First-principles data

Q: What does r2SCAN give for Ba2SrO3 (Immm) (+3% uniaxial strain along [010]) (remark: without LO-TO splitting)?
A: The highest zone-center phonon frequency is 340 cm-1.